Calculated properties

gas-phase dissociation SiCl3(dmp) → SiCl2(dmp) + Cl, dmp: 3-dimethylaminopropyl; ωB97M-V//ωB97X-D3(BJ) (remark: not checked against measurements); energy required to break the bond at T = 0 K 4.60 eV
a-Si₃N₄ with 4.3 NH₂/nm² and 4.3 NH/nm², reaction Ru(C6H6)(chd) → Ru(C6H6)* + chd (Ru(C6H6)(chd) = (benzene)(1,3-cyclohexadiene)ruthenium) at a full inhibitor layer of acetic acid (bound by AcOH + NH2* → C2H3O2* + NH3; 4.3 per nm²), 1.16 nm² supercell, gas pressure 10 Pa; transition-state theory on HSE06-D3(BJ)//r2SCAN+rVV10 (remark: not checked against measurements; from a constrained structure, not a true saddle; its edge-sharing tetrahedra may be unusually reactive; one patch of a glass that a learned potential made; the constraint may raise the top; the slab has a lower form; the true top may be higher; with estimated vibrations); log10 of the net turnover frequency in s⁻¹ at 150 °C, neglecting competing reactions -37.6; log10 of the net turnover frequency in s⁻¹ at 250 °C, neglecting competing reactions -30.5; log10 of the net turnover frequency in s⁻¹ at 350 °C, neglecting competing reactions -25.7